Calculated properties

AuAg2Sn (space group P-6m2) by r²SCAN => product of resistivity and electron mean free path in the ab plane 8.552 10⁻¹⁶ Ω m², ρ_0λ along c 12.83 10⁻¹⁶ Ω m²
InGa2ScN4 (space group Cmmm) by r²SCAN => crystallographic density D_x 6.755 g/cc, mean NN distance 2.203 angstrom, lattice constant a 6.262 angstrom, unit-cell parameter b 8.848 angstrom, length of lattice vector c 3.152 angstrom, ⟨d⟩ from the In site to its 6 NNs 2.241 angstrom
K3OI (space group Pm-3m) by PBEsol+D3(BJ) => effective mass of electrons 0.31 m0
3C-silicon carbide, +1.6% uniaxial deformation along [110] by rSCAN (remark: doubtful: differences from other cells or methods may come from unequal k-meshes, smearings or other settings) => effective mass of electrons 0.30 m0 [measured: unstrained SiC (zincblende, F-43m): electron mass = 0.31 m_e]
half-Heusler lithium zinc arsenide (space group F-43m), (001)-plane biaxial strain: -1% by PBEsol => volume 17 Å^3/atom
WSi (space group Pm-3m), same cell size and shape as RuSi by PBE => computed energy band gap 0.0 eV
AlInO3 (space group R3m), (0001)-plane biaxial strain: -2.4% by PBEsol => lattice constant a 3.165 angstrom, length of lattice vector c 18.28 angstrom, crystallographic density D_x 5.964 g/cc, mean NN distance 1.924 angstrom, minimum first-shell distance around In 2.145 angstrom, longest In–X distance (X = first-shell neighbor) 2.158 angstrom
InBNP (space group P3m1) by HSE06 => computed minimum direct energy gap 0.698 eV
MoTi2B6 (space group R-3m) by PBE => density of states N(E) averaged over approximately E_F ± 0.4 eV 0.300 states/eV per atom, G_VRH 234.4 GPa, VRH-averaged elastic modulus E 547.3 GPa, max. Γ phonon freq. (computed cell) 874.0 1/cm, ΔH_mix relative to MoB2 (P6/mmm) and TiB2 (P6/mmm) -36.02 meV atom⁻¹, isotropic Poisson ratio (VRH) 0.167
fcc silver, (001)-plane biaxial strain: -0.75% by r²SCAN => product of resistivity and electron mean free path in the ab plane 8.461 10⁻¹⁶ Ω m², ρ_0λ along c 8.415 10⁻¹⁶ Ω m², strain energy E_s 0.355 meV atom⁻¹, average in-plane normal stress (+ tensile, − compressive) -0.530 GPa
zinc-blende beryllium sulfide (space group F-43m), +0.8% uniaxial deformation along [111] by r²SCAN => harmonic average of the effective mass of holes over crystal directions 0.481 m0, strain energy E_s 0.556 meV atom⁻¹, stress along the uniaxial loading direction (positive for tension) 1.573 GPa
zinc-blende CdTe (space group F-43m) by PBEsol => lattice constant a 6.502 angstrom, crystallographic density D_x 5.800 g/cc, mean NN distance 2.815 angstrom [measured: a = 6.481 Å (zincblende, 300 K), density = 5.86 g/cm³ (300 K)]
CuIr3 (space group P-6m2) by PET-OMAD-S (machine-learned potential) (remark: without LO-TO splitting) => maximum zone-center phonon frequency (no LO-TO splitting) 237 1/cm
AlNbC2 (space group P-6m2) by PBE => computed energy band gap 0.0 eV
RuTaN (space group P4/nmm) by vdW-DF (remark: doubtful: it includes the strain energy of another functional's geometry) => E_f -0.7 eV/atom
ZnO (space group F-43m), +1.5% biaxial strain in the (001) plane, other dimensions held by PBEsol => mean NN distance 1.994 angstrom, minimum first-shell distance around O 1.994 angstrom, longest O–X distance (X = first-shell neighbor) 1.994 angstrom
thallium bismuth sulfide (space group R-3m) by GLLB-SC => harmonic average of the effective mass of holes over crystal directions 0.205 m0
purple plague (AuAl2), (001)-plane biaxial strain: +1% by WC => density of states N(E) averaged over approximately E_F ± 0.2 eV 0.304 states/eV per atom, average Fermi velocity 10.76 10⁵ m/s
titanium trialuminide (space group Cmmm) by PBEsol => density of states N(E) averaged over approximately E_F ± 0.2 eV 0.548 states/eV per atom, average Fermi velocity 4.463 10⁵ m/s, Drude plasma energy ħω_p averaged over directions 5.318 eV, direction-averaged ρλ 11.27 10⁻¹⁶ Ω m²
cubic boron antimonide by LDA => harmonic average of the effective mass of holes over crystal directions 0.209 m0
AlB2-type magnesium diboride, (11-20)-plane biaxial strain: -2.4% by PET-OMat-S (machine-learned potential) => strain energy E_s 14.85 meV atom⁻¹, average in-plane normal stress (+ tensile, − compressive) -10.38 GPa
ordered Mg0.25Zn0.75F2 (space group Immm) by PBE+D3(BJ) (remark: doubtful: it includes the strain energy of another functional's geometry) => ΔH_mix relative to MgF2 (P42/mnm) and ZnF2 (P42/mnm) 4.811 meV atom⁻¹
Al3PAs2 (space group I-4m2) by PBEsol => n_∞ (orientational average) 3.025
rock-salt barium sulfide (space group Fm-3m), 6 GPa by PBEsol => G_VRH 30.17 GPa, VRH-averaged elastic modulus E 79.43 GPa, elastic constant C11 169.5 GPa, elastic constant C12 23.36 GPa, elastic constant C44 15.06 GPa